Simulation summary

TiVC2 (space group R-3m) was studied in r²SCAN+rVV10, where its net spin moment equals 0.00 μB/atom.
Cd2ZnSe3 (space group Cmc21, #36) was studied in HSE06, where its net spin moment equals 0.00 μB/atom.